Relaxed structures from a DFT study of interstitial N near the interface of SiO2 on Si3N4

They can include metastable forms and reference structures, such as a clean host or a free molecule. Learned potentials proposed many of the starting structures, and made any amorphous part.

A periodic cell (H22N163O150Si194, charge -2, net moment 1 μB), relaxed in HSE06:
529
Lattice="11.3 11.3 0 -11.3 11.3 0 0.0291 0.0511 25.4063" pbc="T T T"
O -5.008 10.144 0.148
Si -4.473 8.617 0.242
O 6.297 10.135 0.16
Si -1.719 14.209 0.156
Si 6.872 8.617 0.277
Si -8.085 9.745 0.319
Si 3.193 9.74 0.302
O 10.481 10.607 0.342
N 1.774 17.783 0.341
O -2.286 5.841 0.396
N 1.769 6.476 0.364
O -0.991 10.61 0.378
N -0.593 19.188 0.441
N -0.606 7.868 0.457
O -2.439 17.324 0.529
Si -1.693 2.237 0.713
N -7.124 8.376 0.82
N 4.179 8.399 0.832
O -0.236 14.555 0.802
O 4.956 17.228 0.783
O 4.906 5.981 0.927
N 1.649 9.278 0.854
Si 0.937 13.42 0.937
N 1.667 20.584 0.874
O -0.243 2.938 0.951
Si 1.128 2.019 1.077
N -7.528 11.158 1.098
N 3.764 11.156 1.072
Si 6.062 16.095 1.084
Si -5.274 16.151 1.241
N -3.021 3.088 1.304
Si 5.489 10.911 1.284
Si -5.776 10.953 1.285
Si 3.387 15.086 1.267
Si 3.438 3.83 1.377
Si -1.309 6.613 1.425
N -2.885 14.259 1.382
O 2.415 13.816 1.527
Si -1.319 17.986 1.477
N 6.242 12.343 1.619
N -5.058 12.406 1.563
O 2.517 2.54 1.715
N 5.013 14.799 1.696
N -4.699 7.955 1.829
N -6.273 14.853 1.836
N 6.623 7.969 1.872
Si 10.598 11.129 1.905
N 9.234 12.166 1.858
N -0.113 5.514 2.022
Si 1.5 6.148 1.987
Si -0.909 11.13 1.955
N -0.123 16.887 2.042
Si 1.51 17.444 1.959
N 0.395 12.335 2.147
Si -3.47 12.772 2.118
Si 7.743 12.898 2.092
N 0.649 0.886 2.234
N 2.68 16.24 2.306
N 2.664 4.966 2.367
N -4.243 5.274 2.433
Si -6.276 8.441 2.374
Si 5.022 8.436 2.395
N -2.41 11.596 2.441
N -4.202 16.564 2.524
Si 1.275 9.21 2.552
Si 1.305 20.506 2.571
Si -5.759 13.46 2.729
Si 5.474 13.469 2.704
Si -3.301 3.898 2.801
N -6.092 10.076 2.798
N 5.179 10.08 2.809
Si -3.264 15.133 2.811
Si -3.937 6.917 2.947
N -2.184 7.083 2.904
N -0.299 9.784 2.854
Si -7.538 11.035 2.886
Si 3.725 11.043 2.861
N -0.321 21.074 2.867
Si -3.906 18.218 3.002
N -2.161 18.457 2.977
H -1.028 20.358 2.991
N 1.469 7.559 3.085
H -1.019 9.11 3.075
N 1.488 18.859 3.075
N -4.231 13.828 3.426
N 7.029 13.859 3.412
Si -0.346 4.622 3.465
H 3.601 6.923 3.492
N -8.919 10.197 3.513
N 2.347 10.225 3.474
Si -0.345 15.956 3.464
H 3.575 18.262 3.482
N -6.995 12.57 3.645
N 4.254 12.589 3.606
N -1.841 3.852 3.739
N -6.909 7.514 3.692
N 4.391 7.509 3.713
N 0.851 14.767 3.737
Si 0.692 1.697 3.842
N 0.842 3.428 3.771
H -1.643 12.477 3.793
Si 0.592 13.046 3.782
N -1.824 15.212 3.751
Si 2.356 15.557 3.831
Si 2.344 4.246 3.877
H -1.588 1.873 4.109
N -0.853 1.282 4.46
Si -1.671 6.717 4.535
N -0.905 12.661 4.502
N -4.494 7.37 4.579
N 6.813 7.377 4.624
Si -1.654 18.017 4.597
N -0.161 6.005 4.651
Si 1.322 6.931 4.726
N 2.421 16.989 4.708
N -0.137 17.323 4.679
Si 1.339 18.234 4.717
N 2.389 5.675 4.754
N -9.353 12.447 4.911
N 1.887 12.469 4.854
N 3.398 3.529 5.017
N 3.401 14.834 4.982
N -2.881 5.552 5.13
Si -9.414 10.722 5.095
Si 1.844 10.745 5.062
Si -7.781 13.164 5.101
Si 3.458 13.169 5.074
Si -6.076 7.21 5.153
Si 5.227 7.214 5.179
H -3.885 13.75 5.186
H 7.396 13.761 5.201
N -2.852 16.857 5.199
Si -2.289 4.018 5.456
Si -2.267 15.293 5.45
N 0.305 10.399 5.684
N 0.319 21.714 5.68
N -2.058 7.781 5.848
Si -1.027 11.627 5.785
Si 10.272 11.605 5.787
Si -3.535 6.851 5.922
Si 3.291 16.293 5.941
N -2.053 19.084 5.899
Si 3.291 4.993 5.972
N 4.847 5.673 6.039
N -3.271 14.021 5.97
N 8.049 14.002 5.957
N 4.85 16.968 6.016
Si -3.529 18.147 5.966
N 1.833 7.702 6.222
N -8.24 10.148 6.244
N 3.042 10.153 6.202
N 1.857 19.005 6.21
N -2.383 10.686 6.287
N 8.909 10.682 6.285
H -0.405 16.22 6.338
H -0.468 4.991 6.362
H -5.754 10.67 6.423
H 5.532 10.682 6.395
N -6.246 8.277 6.553
N 5.036 8.289 6.568
N -1.092 15.537 6.633
N -1.138 4.287 6.652
N -7.132 12.836 6.688
N 4.139 12.833 6.65
Si -7.953 8.527 6.794
Si 3.324 8.539 6.791
Si -2.019 9.089 6.891
Si 4.253 11.132 6.935
Si -2.024 20.39 6.922
Si -7.026 11.135 6.967
N -0.579 0.85 7.324
N -0.573 12.149 7.33
N 2.266 5.172 7.386
N -4.316 6.555 7.398
Si 0.341 10.632 7.378
N 2.262 16.469 7.356
Si -5.529 16.576 7.449
Si 5.776 16.571 7.421
N -4.33 17.867 7.433
Si 0.349 21.941 7.382
Si -3.845 13.795 7.55
Si 7.454 13.788 7.545
N 6.048 14.841 7.632
Si 1.816 6.796 7.745
N -3.62 9.165 7.74
Si -3.33 10.9 7.744
Si 7.96 10.902 7.744
N -5.253 14.851 7.675
Si 1.824 18.094 7.73
Si -4.985 8.138 7.842
N 7.666 9.175 7.755
Si 6.296 8.149 7.861
N -4.517 12.172 7.922
N 6.776 12.17 7.901
N -0.556 9.28 7.962
Si 4.66 13.837 8.048
N -0.551 20.596 7.968
N -9.677 11.51 8.147
N 1.621 11.497 8.143
Si -6.633 13.846 8.088
Si -1.057 3.79 8.245
Si -1.047 15.08 8.234
N 0.576 3.155 8.283
N 3.146 7.701 8.327
N 0.585 14.444 8.297
N 3.16 18.989 8.322
Si 0.522 1.492 8.415
Si 0.528 12.783 8.424
N -2.389 2.714 8.51
N -2.385 14.017 8.517
Si 1.949 4.063 8.637
Si 1.952 15.364 8.616
N -7.092 10.843 8.696
N 4.201 10.837 8.669
N 3.259 14.385 8.85
N 4.892 16.837 8.841
N 4.874 5.546 8.861
N -8.045 14.385 8.885
N 0.585 18.256 8.938
N 0.577 6.951 8.953
N -2.435 11.165 9.187
N 8.852 11.172 9.186
Si -5.645 11.67 9.231
Si 5.645 11.661 9.211
Si 0.235 8.606 9.304
Si 0.244 19.906 9.3
Si 4.277 7.025 9.442
Si -8.709 10.97 9.428
Si 2.589 10.965 9.424
Si 4.294 18.313 9.429
N -5.689 8.144 9.456
N 5.591 8.158 9.473
N -1.082 4.852 9.592
Si -1.899 12.758 9.586
Si 9.398 12.759 9.586
N -1.076 16.159 9.572
H -6.05 16.294 9.622
H 5.255 16.271 9.598
N -6.217 13.153 9.711
N 5.081 13.152 9.672
N 1.692 9.546 9.868
N 1.696 20.848 9.864
N -0.221 1.258 9.974
N -0.218 12.554 9.986
H -1.946 4.868 10.112
H -1.936 16.163 10.097
N 1.702 4.826 10.172
Si 0.243 5.737 10.207
N 1.713 16.134 10.151
Si 0.249 17.039 10.19
N -4.843 10.647 10.295
N 6.443 10.657 10.299
Si -7.742 13.595 10.414
Si 3.56 13.596 10.379
Si -3.258 11.177 10.671
Si 8.031 11.183 10.676
N -8.897 12.292 10.668
N 2.409 12.294 10.657
Si -5.433 9.134 10.831
Si 5.856 9.144 10.849
N -0.387 8.684 10.901
N -0.384 19.98 10.894
N 3.86 6.492 11.039
H -2.493 7.047 11.048
N -2.866 12.87 10.988
N 8.441 12.874 10.992
N 3.867 17.79 11.021
H -2.489 18.339 11.022
Si 2.927 5.019 11.35
Si 2.933 16.322 11.333
Si 0.656 0.849 11.366
Si 0.652 12.147 11.382
Si 1.186 9.205 11.466
Si 1.186 20.504 11.462
N -7.627 14.774 11.71
N 3.711 14.789 11.653
N -0.132 6.247 11.846
Si -1.315 7.54 11.775
N -0.125 17.548 11.831
Si -1.319 18.834 11.76
O -4.254 8.731 11.911
O 7.047 8.729 11.909
N -6.825 9.166 11.902
N 4.468 9.169 11.931
N -2.597 10.739 12.218
N 8.708 10.738 12.215
Si -7.522 7.627 12.305
Si 3.769 7.629 12.327
N -10.338 10.669 12.271
N 0.982 10.668 12.283
N 2.041 8 12.395
N 2.053 19.306 12.39
Si -2.219 12.446 12.491
Si 9.103 12.442 12.488
N -0.498 1.578 12.594
N -0.528 12.845 12.62
O 2.235 5.407 12.78
O 2.239 16.707 12.767
Si 1.159 6.607 12.935
O -5.684 16.033 12.937
O 5.685 16.041 12.868
Si 1.162 17.911 12.924
Si -3.859 9.923 12.987
Si 7.457 9.905 12.998
N 6.109 11.027 13.037
N -5.202 11.053 13.026
Si -6.762 14.83 13.248
Si 4.619 14.819 13.157
N -1.664 8.168 13.327
Si -6.675 10.229 13.302
Si 4.621 10.234 13.332
N -1.697 19.463 13.304
H -1.111 8.998 13.513
O -8.014 11.121 13.508
O 3.28 11.131 13.547
O 5.507 13.527 13.471
H -1.115 20.267 13.513
O -5.876 13.537 13.582
N -6.61 7.033 13.723
O -3.241 12.915 13.688
O 8.088 12.889 13.693
N 4.67 7.045 13.758
Si -9.574 10.746 13.787
Si 1.72 10.723 13.815
Si -5.251 5.952 13.879
O -3.809 6.751 13.882
Si 6.547 12.415 13.939
Si -5.279 17.251 13.924
O -3.831 18.037 13.896
Si -4.781 12.435 13.951
O 1.333 14.192 14.008
Si 0.132 1.879 14.131
Si 0.135 13.127 14.149
O 1.187 3.091 14.2
O 0.867 6.865 14.52
Si -2.865 7.942 14.521
O 3.706 14.97 14.511
O 0.835 18.206 14.495
Si -2.868 19.221 14.528
O 3.606 3.734 14.604
N -3.716 9.436 14.636
O -10.34 11.875 14.612
O 1.597 9.381 14.67
N 7.586 9.423 14.653
O 0.862 11.768 14.666
O 1.543 20.729 14.666
N -6.432 9.521 14.873
N 4.862 9.535 14.911
O -1.03 2.14 15.199
Si -6.754 7.89 15.219
O -5.073 5.139 15.28
Si 4.549 7.903 15.255
O -0.922 13.565 15.273
Si 2.329 14.526 15.257
O -5.095 16.448 15.331
Si 2.254 3.299 15.416
Si 1.557 19.324 15.444
Si 1.574 7.991 15.47
O -4.899 11.821 15.46
O 6.396 11.823 15.458
Si -5.004 10.181 15.609
Si 6.303 10.181 15.637
O 3.073 18.903 15.781
O 3.089 7.588 15.855
O -2.132 19.028 15.943
O -2.171 7.761 15.964
O 1.622 15.733 16.077
O -8.853 13.191 16.241
O 2.438 13.165 16.193
O -5.652 7.357 16.308
O 5.695 7.398 16.313
O 1.541 4.365 16.46
Si -4.948 5.927 16.684
Si -4.909 17.266 16.714
Si -1.036 1.967 16.797
O -0.781 5.779 16.811
O -0.725 17.054 16.777
O 0.847 8.224 16.881
Si -0.876 13.403 16.892
O 0.888 19.557 16.883
Si -1.984 6.772 17.227
O -5.14 9.946 17.208
O 6.185 9.956 17.247
O 8.787 12.8 17.174
Si 0.494 16.073 17.224
Si -1.915 18.045 17.219
O 0.125 0.964 17.269
O -3.456 6.073 17.303
O 0.139 12.219 17.286
Si 1.745 12.174 17.344
O -3.404 17.368 17.295
Si 0.217 4.654 17.399
O -9.277 10.597 17.436
Si -9.569 12.206 17.364
O -2.361 13.088 17.359
O -0.716 3.355 17.516
O 2.005 10.542 17.474
O -0.261 14.7 17.575
O 5.52 16.353 17.711
O -5.776 16.48 17.781
Si 1.237 9.237 18.103
Si 1.32 20.568 18.094
O 4.772 14.011 18.38
O -6.647 14.168 18.38
O 1.31 16.679 18.451
Si -5.392 10.783 18.582
O -4.299 11.937 18.62
Si 8.019 13.044 18.565
O 7.338 14.511 18.602
O -1.55 18.812 18.602
O -1.612 7.466 18.651
O -0.191 9.655 18.749
Si 5.892 10.719 18.658
O -6.815 11.537 18.741
O 6.889 11.953 18.736
O 2.346 12.832 18.687
O -9 12.862 18.732
Si -3.264 13.148 18.685
O -4.063 14.547 18.656
Si 5.854 15.159 18.734
O 4.44 11.403 18.843
Si -5.502 15.248 18.774
O -0.095 20.963 18.782
O 0.578 5.066 18.902
Si -7.439 12.977 19.133
O 2.321 19.819 19.139
O 2.111 8.378 19.193
Si 3.884 12.899 19.157
Si -1.309 8.797 19.555
Si -1.229 20.087 19.558
O 9.097 12.752 19.721
O -2.744 9.492 19.761
O 8.641 9.5 19.803
O -5.266 9.785 19.855
O 6.122 9.756 19.944
O -2.361 12.889 19.98
Si 0.927 16.449 20.047
O -0.616 16.181 20.109
O 3.836 6.56 20.247
O -5.594 15.929 20.218
O 5.773 15.882 20.163
O 4.037 17.963 20.2
Si 2.686 18.857 20.42
Si 0.729 4.95 20.506
Si 2.5 7.457 20.49
O 1.912 15.211 20.477
O 1.838 3.796 20.73
O -7.363 13.421 20.683
O 3.914 13.41 20.68
O 1.493 17.832 20.746
Si -3.964 9.721 20.819
O 1.304 6.422 20.916
Si 7.449 9.746 20.886
Si 4.829 5.613 21.134
O -0.703 8.676 21.066
Si 4.88 16.877 21.077
O -0.626 20.01 21.075
O -0.653 4.518 21.297
Si 9.008 12.235 21.252
Si -2.46 12.174 21.43
Si 3.054 14.586 21.405
Si 3.131 3.238 21.526
O -3.736 11.161 21.524
O 7.726 11.244 21.509
O -1.147 11.248 21.617
O 10.294 11.336 21.607
O -2.084 15.838 21.581
O 2.859 8.445 21.728
O -8.329 8.509 21.718
O -4.073 8.572 21.944
O 3.957 15.842 21.909
O 3.967 4.542 22.001
O 5.78 6.519 22.039
O 8.976 13.656 22.038
O -5.455 6.368 22.07
O 7.334 8.62 22.051
Si -0.412 21.231 22.144
Si -0.493 9.89 22.161
O 1.083 10.227 22.366
O -10.142 10.261 22.369
Si -1.271 3.523 22.47
O -2.581 13.332 22.518
O 2.451 13.828 22.671
O -0.177 14.187 22.721
Si -1.712 14.736 22.663
O -8.654 13.744 22.821
Si -4.495 7.334 22.911
Si 6.841 7.327 22.94
O -0.019 2.681 23.023
Si -9.069 9.206 22.963
Si 2.162 9.191 22.97
O -3.189 6.479 23.346
O -3.241 17.663 23.406
O -1.161 9.406 23.54
Si 1.193 14.326 23.526
O -1.143 20.774 23.509
Si 1.405 2.936 23.699
O -2.011 4.286 23.693
O 1.376 15.983 23.712
O 1.459 4.612 23.77
O 1.269 8.115 23.795
O 1.294 19.462 23.789
O 3.632 17.863 23.998
O 3.681 6.533 24.057
O -8.064 9.841 24.076
O 3.198 9.823 24.056
N -2.071 15.313 24.258
N -5.232 7.78 24.389
N 6.114 7.759 24.443
Si -2.981 5.328 24.472
Si 2.487 16.812 24.549
Si 2.534 5.501 24.619
Si -3.058 16.62 24.642
H 9.513 13.098 24.75
O 1.238 13.249 24.758
O 1.498 1.887 24.929
O -4.404 4.75 25.043
H -1.625 12.891 25.035
Si -6.641 7.169 25.131
Si -1.403 9.264 25.129
O 3.319 15.554 25.138
Si -1.346 20.585 25.094
O 3.339 4.234 25.233
Si 4.692 7.171 25.19
O -4.503 16.09 25.2
O -2.905 8.785 25.309
Si 1.042 7.99 25.386
O 8.432 8.918 25.353
Si 1.065 19.304 25.379
